cubic FeRh(100) on trigonal Te(101̄0) | r2SCAN+rVV10 (remark: this method failed a lab check: work of separation) | work of separation 2.58 J/m²